Simulation summary

According to r2SCAN+D3(BJ)-ATM+SOC, In₄NSb₃ [Pmm2] has a computed E_gap of 0.00 eV.